Computed values

compound & space group & case & method & remark & result \\
\hline
one N atom replacing one O atom in amorphous In-Ga-Zn oxide (In:Ga:Zn atomic ratio 1:4:1) & - & relative to half a molecule each of N$_{2}$ and O$_{2}$, electron chemical potential at the CBM, O site with original nearest neighbours Ga at 1.81, 1.87 Å and Zn at 1.94 Å & HSE06 & a learned potential made the glass; not checked against measurements, and a related check on crystals missed; one site in one model & ΔE$_{f}$ (charge +1) 5.92 eV; ΔE$_{f}$ (charge -1) 3.64 eV \\
MFM capacitor at V = 0 (film: Pca21 ZrO$_{2}$ (001), both electrodes: Ag (111)) & - & single-domain slab with 8 cation planes, fcc silver strained to fit it, atomically abrupt interfaces, polarization measured from the cubic fluorite structure & r2SCAN+rVV10 & not checked against measurements; the electrode is strained by up to 5.3% & zero-field surface-normal polarization of the local structure at mid-thickness (cubic fluorite taken as P = 0) 54.1 μC cm⁻²; D (mid-film) 53.9 μC cm⁻²; out-of-plane strain ε$_{zz}$ in the middle of the film (vs. bulk at the same in-plane lattice constants) -0.2 % \\
the transition state of the gas-phase reaction Hf(CH3O)(MeCp)2(CH3) + cyclo[CH2SiH2CH2SiH2] → Hf(CH2SiH2CH2SiH2CH3)(CH3O)(MeCp)2 & - & singlet path; second reactant: a molecular model of a carbosilane ring of two Si; surface modeled: a low-k organosilicate & ωB97X-D3(BJ) & another of the model's groups binds in the highest saddle, which may lie too low & modulus of the imaginary frequency ω‡ 180 cm⁻¹; length of the additional Hf-H bond between the two reactants 2.30 Å; Hf–H Mayer BO (additional inter-reactant bond) 0.17; length of the additional Hf-Si bond between the two reactants 3.08 Å; Hf–Si Mayer BO (additional inter-reactant bond) 0.19; net Hirshfeld charge on the first reactant moiety 0.20 e \\
gas-phase reaction Ru(Me-amd)2(CO)2 → RuH(Me-amd)(CO)2 + CH3NC(CH3)NCH2 & - & Me-amd: N,N'-dimethylacetamidinate & r2SCAN+rVV10//PBE0-D3(BJ) & the same calculation in ωB97M-V missed its lab check on main-group barriers; the saddle lies below the separated products; a bond opens before this saddle, over an unknown barrier & ΔH‡_298 (single step) 114.7 kJ mol⁻¹ \\
Ni2Si & Pnma & C trapped at a vacancy of Ni, the lowest of the inequivalent Ni sites & PBEsol on rescaled r2SCAN geometries & not checked against measurements & log₁₀ c$_{v}$ for 50% C trapping at 100 °C (c$_{v}$ in vacancies per host atom) -7.1; log₁₀ c$_{v}$ for 50% C trapping at 400 °C (c$_{v}$ in vacancies per host atom) -4.4; log₁₀ c$_{v}$ for 50% C trapping at 800 °C (c$_{v}$ in vacancies per host atom) -3.1 \\
monoclinic HfO2(010) between TiN(001) electrodes with 3.7 more O per nm² & - & O atom (bonded to 3 Hf at 2.02 to 2.16 Å; 2.7 Å from the defect's centre; 4.4 Å into the monoclinic HfO2(010) from the electrode's outer plane) at C on O's site (2.2 Å into the monoclinic HfO2(010) from the electrode's outer plane) in a stack & r2SCAN ΔSCF & atoms' shifts narrowly missed their lab check; one small model of the interface & change in the same atom's O 1s binding energy on introducing the defect -0.38 eV \\
gas-phase insertion pathway from RhCl3 + SiH2 to Rh(SiH2Cl)Cl2 & - & - & PBE0-D3(BJ)//ωB97X-D3(BJ) & the same calculation in ωB97M-V missed its lab check on transition metals' reaction enthalpies; a ground state's spin is unsure & ΔH$_{r}$(T = 298 K) -427.0 kJ mol⁻¹ \\
isolated slab of 8 cation layers cleaved from bulk rutile SnO$_{2}$ (P42/mnm) along the (100) plane & - & nothing adsorbed on either face & r2SCAN+rVV10 & this method missed its lab check & cation interlayer relaxation Δd_1,2 vs. bulk (counted from the surface inward, top and bottom averaged) 1.3 %; cation interlayer relaxation Δd_2,3 vs. bulk (counted from the surface inward, top and bottom averaged) 0.1 %; cation interlayer relaxation Δd_3,4 vs. bulk (counted from the surface inward, top and bottom averaged) 0.2 %; cation interlayer relaxation Δd_4,5 vs. bulk (counted from the surface inward, top and bottom averaged) 0.2 % \\
amorphous-phase InGaZnO$_{4}$ & - & In atom (bonded to 5 O; to 4 O without the defect; 2.42 Å from the defect) at interstitial H (charge -1; as a hydroxyl; nearest metals In at 2.4 Å, Zn at 2.5 Å, Ga at 2.6 Å, Zn at 2.9 Å and In at 3.0 Å) & HSE06 on r2SCAN geometries & such values missed their lab check, which had only other elements; a learned potential made the glass; the structure isn't a minimum in HSE06; it may ionize in a larger cell; metals trap two of the electrons, and in HSE06 such forms are almost never as stable as charge +1 & C_Q(¹¹⁵In) -326 MHz \\
tetragonal ZnI$_{2}$ & I4$_{1}$/acd & - & rev-vdW-DF2 & not checked against measurements & ΔE$_{f}$ (from solid Zn and I₂ gas) -0.85 eV atom⁻¹ \\
pristine Mo(110) & - & reaction MoCl5 → MoCl4* + Cl* at a full inhibitor layer of diethyl sulfide (bound by Et2S → C2H5S* + C2H5*; 2.6 per nm²), less one molecule per cell,, 1.54 nm² surface unit cell & optB88-vdW//r2SCAN+rVV10 & not checked against measurements; its electronic state is in doubt; the inhibitors move aside, over an unknown barrier; the reference layer relaxed to a lower form & reaction energy from the separated reactants to the adsorbed products -6.10 eV \\
perovskite-type SrTiO$_{3}$ in which lanthanum replaces 1 of the strontium atoms and aluminum replaces 1 of the titanium atoms in 4 formula units & - & lowest arrangement found, (001) film clamped to the lattice of LaNiO3, space group P2, pseudocubic axes a ≤ b & PBEsol on r2SCAN+rVV10 geometries & not checked against measurements; for one orientation of the dopants & average strontium Born charge along a 2.58 e; average Born dynamical charge of Sr along b 2.51 e; average dynamical effective charge of strontium in the c direction 2.67 e; average lanthanum Born charge along a 4.09 e; average Born dynamical charge of La along b 4.39 e; average dynamical effective charge of lanthanum in the c direction 4.37 e \\
the reaction WOF4* → WOF3* + F* on W(110) & - & - & harmonic transition-state theory on optB88-vdW//rev-vdW-DF2 & the same calculation in rev-vdW-DF2 missed its lab check on barriers & log10 of the forward rate constant in s⁻¹ at 200 °C 11.5; log10 of the forward rate constant in s⁻¹ at 300 °C 11.7; log10 of the forward rate constant in s⁻¹ at 400 °C 11.9; log10 k$_{b}$ (s⁻¹ per site, unit coverages) at 300 °C 4.7; log10 of the reaction probability per gas-surface collision at 300 °C 0.0 \\
the reaction SiHCl2* → SiHCl* + Cl* on Si-terminated tetragonal MoSi2(112) & - & - & harmonic transition-state theory on rev-vdW-DF2 & this method missed its lab check on barriers; no saddle, as the path falls straight to the products & log10 of the forward rate constant in s⁻¹ at 200 °C 11.2; log10 of the forward rate constant in s⁻¹ at 300 °C 11.4; log10 of the forward rate constant in s⁻¹ at 400 °C 11.6; log10 k$_{b}$ (s⁻¹ per site, unit coverages) at 300 °C 8.2 \\
HBr adsorbed on bare RuAl(110) & - & coverage 1.00 per nm², intact & r2SCAN+rVV10 & at best metastable, as a reacted form is lower in r2SCAN+rVV10 & surface deformation energy 0.04 eV; adsorbate strain energy (distortion/interaction analysis) 0.00 eV; interaction energy of the deformed adsorbate and surface -0.65 eV; ΔE$_{c}$,nl on adsorption (nonlocal dispersion term) -0.19 eV; change in zero-point energy upon adsorption 0.03 eV; largest harmonic wavenumber of the adsorbed species 2451 cm⁻¹ \\
cubic Sc2O3 & Ia-3 & interstitial Cu & r2SCAN with HSE06 band edges & a further charge may be stable; a lower state may be missing & highest thermodynamically stable charge state 3 e \\
V_O + 2 H near the a-HfO$_{2}$/a-InGaZn$_{4}$O$_{7}$ interface & - & d$_{int}$ = 1.0 Å (in a-HfO$_{2}$, from interface #1) & HSE06 & one site in one model; one charge is only metastable; the passivant doesn't stay bonded at the defect; the defect moves or rebonds away from this site; its depth differs with its charge; this method missed its lab check & (+4/0) charge transition level above the VBM of amorphous InGaZn$_{4}$O$_{7}$ 3.25 eV \\
wurtzite AlN alloyed with Sc at 41.7% of the cation sites & - & (0001) monodomain film, in-plane biaxial strain -2%, a single quasi-random Al$_{28}$Sc$_{20}$N$_{48}$ configuration & r²SCAN & not checked against measurements & elastic tensor component C$_{11}$ 311 GPa; elastic tensor component C$_{12}$ 157 GPa; elastic tensor component C$_{13}$ 138 GPa; elastic tensor component C$_{33}$ 234 GPa; elastic tensor component C$_{44}$ 84 GPa \\
low quartz (SiO$_{2}$) & - & N substitutional on O next to a N substitutional on O, charge +1, spin 1/2, about C1 symmetry, nucleus: Si with 3 O at 1.59 to 1.62 Å and 1 N at 1.85 Å, 2.79 Å from the atom with the most spin & DD-PBE0 on HSE06 geometries & the isotropic part lacks core polarization & A$_{iso}$(²⁹Si) 19.7 MHz; A$_{dip}$(²⁹Si) (A∥ = A$_{iso}$ + 2A_dip) 0.58 MHz \\
gas-phase ion-pair formation e⁻ + WCpH2 → WCpH⁺ + H⁻ + e⁻ & - & - & CCSD(T)//ωB97X-D3(BJ) & not checked against measurements; a ground state's spin is unsure & reaction threshold energy from thermochemistry at 0 K 8.60 eV \\
the reactant complex of the gas-phase ligand exchange CuCl + SiH3N(CH3)2 → Cu(N(CH3)2) + SiH3Cl & - & singlet & ωB97X-D3(BJ) & - & scissile Cu–Cl bond distance 2.09 Å; Mayer bond order of the reaction's scissile Cu–Cl bond 1.01; scissile Si–N bond distance 1.78 Å; Mayer bond order of the reaction's scissile Si–N bond 0.89; r_Cu–N (bond formed during the reaction) 1.96 Å; copper-nitrogen bond order from Mayer analysis for the bond that the reaction forms 0.48 \\
the aqueous cleavage of the Ti-O bond of Ti(OH)2F-OTi(OH)3 (a cluster model of TiO2) by H3PO4 & - & 3 further explicit waters, etchant at 1 mol/L, a path on which the metal first binds the new group & LC-ωPBE-D3(BJ)/SMD//B3LYP-D4 & this method missed its lab check; includes the metal's uptake of water; the metal may hold too few waters; forms with a further bridge, which can be much lower, were left out & complexation free energy at 25 °C (reactant complex minus separated reactants) 4.8 kJ mol⁻¹; relative Gibbs energy of TS1 (Ti-O formation, 25 °C, separated reactants taken as zero) 7.3 kJ mol⁻¹; free energy of intermediate 1 (bond not yet cleaved, new ligand other than water bound to the metal) at 25 °C with respect to the separated reactants -27.0 kJ mol⁻¹; relative free energy of the second transition structure (H transfer) at 25 °C, with the sum of the isolated reactants set to zero -6.7 kJ mol⁻¹; G(INT2) − G(separated reactants) at 25 °C (bond intact, new non-aqua ligand on the metal) -19.4 kJ mol⁻¹; Gibbs energy ΔG of the post-reactive complex relative to the reactants at infinite separation (25 °C) 4.9 kJ mol⁻¹ \\
tetragonal CaCu$_{2}$Si$_{2}$ & I4/mmm & structure optimized with r2SCAN & HSE06 & - & average Fermi velocity 10.1 ×10⁵ m/s \\
gas-phase dissociative electron attachment e⁻ + V(vinyl)Cl3 → V(vinyl)Cl2 + Cl⁻ & - & - & CCSD(T)//ωB97X-D3(BJ) & not checked against measurements; some of this molecule's thresholds have a large triples correction & reaction threshold energy from thermochemistry at 0 K -0.15 eV \\